DFT results

- InGaZnO4 with an amorphous structure, O atom (bonded to 1 In and 2 Ga; 3.46 Å from the defect) at an O vacancy holding one H (charge +1; as H on metal; the missing O was bonded to 2 Ga and 1 Zn; nearest metals Ga at 1.9 Å, Zn at 2.4 Å, Ga at 2.9 Å, Ga at 3.0 Å and In at 3.5 Å): LAK on r²SCAN geometries (remark: such values missed their lab check; a learned potential made the glass) nuclear quadrupole coupling constant C_Q of ¹⁷O 4.34 MHz